First-principles data

| crystal | space group | system | functional | remark | result |
|---|---|---|---|---|---|
| monoclinic FeCo3Si2 | Cm, monoclinic | Cm configuration, 38% heteroatomic pairs | DFT-HSE06 | - | density of states within about 0.4 eV of the Fermi level 0.153 states/eV per atom; spin polarisation near the Fermi level 55.29 %; largest spin moment on one atom 3.165 μB |
| monoclinic SnPt3S8 | C2/m, monoclinic | +2.4% biaxial (100) strain at constant perpendicular cell length | PBE0 | - | computed smallest direct gap 2.433 eV |
| monoclinic In2NP | Cm, monoclinic | - | PET-OMat-S (machine-learned potential) | - | volume 21 Å³ per atom |
| AuZnGa2 | Cmcm | on the lattice of CuZnGa2 | DFT-PBEsol | - | density of states within about 0.2 eV of the Fermi level 0.221 states/eV per atom |
| tetragonal BeCdSiO4 | I-4, tetragonal | fixed BeCdGeO4 cell | DFT-HSE06 | doubtful | hole mass (harmonic mean over directions) 1.885 m_e |
| triclinic Mg4CdHgSe6 | P1, triclinic | - | B3LYP | - | computed band gap 2.7 eV |
| tetragonal CuCd2GaS4 | I-42m, tetragonal | -1.5% strain along [001], no Poisson relaxation | DFT (LDA) | - | computed smallest direct gap 0.754 eV |
| orthorhombic C16H8Se3 | P2_12_12_1, orthorhombic | - | r2SCAN+D3(BJ) | - | energy of formation 0.1 eV per atom |